{"formula": "CsRhS2", "sg": "Immm", "xc": "r²SCAN", "volume [Å³ per atom]": 29.3}
{"formula": "filled β-cristobalite-type CsN2Ta", "xc": "HSE06", "formation energy [eV per atom]": -0.95}